Simulation summary

1. monoclinic YScSi2O7 in C2/m, C2 chemical order, 67% hetero-pairs: SevenNet-0 (machine-learned potential) vt (polycrystal) 3.966 km/s, θD from the mean sound velocity 569.0 K
2. SnGeSi2O8 in R3m: rigid-ion Morse (force field) atomic volume 20.6 Å^3/atom
3. ScSbO3 in R3m: DFT (r2SCAN) atomic volume 14.9 Å^3/atom
4. trigonal Cd2AsCl in P3m1, -2.4% (0001) biaxial strain: DFT (PBE) min. optical phonon freq. at Γ (imag. as negative) 29.32 1/cm
5. ZrV3Si8 in Cm: SevenNet-l3i5 (machine-learned potential) (remark: without LO-TO splitting) top zone-centre optical mode 483 1/cm
6. hexagonal BaZrIr6Si4 in P6/mmm: SCAN N(E) within ~0.4 eV of EF 0.332 states/eV per atom
7. RuCoSn2 in P6/mmm: MACE-MPA-0 (machine-learned potential) ΔHf -0.01 eV per atom
8. tetragonal Sr2MnFeO6 in P4/mmm, strained +1.5% in shear between [110] and [001]: DFT (PBEsol) mean distance to the closest neighbouring atom 2.049 Å, shortest Mn–neighbor distance in the first coordination shell 1.897 Å, distance from manganese to the furthest atom in its first coordination sphere 1.906 Å
9. trigonal ordered Mg0.5Zn0.5O in P3m1: vdW-DF-C09 atomic volume 12.0 Å^3/atom
10. cubic Mg2AgCd in Fm-3m, under uniaxial strain of -1% in the [111] direction: DFT-LDA atomic volume 18.0 Å^3/atom
11. monoclinic MgGeO2 in Cm: rev-vdW-DF2 ρ_calc 4.408 g/cm3, mean distance to the closest neighbouring atom 1.960 Å, unit-cell parameter a 4.515 Å, lattice parameter b 4.346 Å, c-axis lattice parameter 9.939 Å, β angle of the conventional unit cell 94.85 °
12. orthorhombic Co3GeSi2 in Cmmm: DFT-LDA magnetic moment 0.17 Bohr magnetons per atom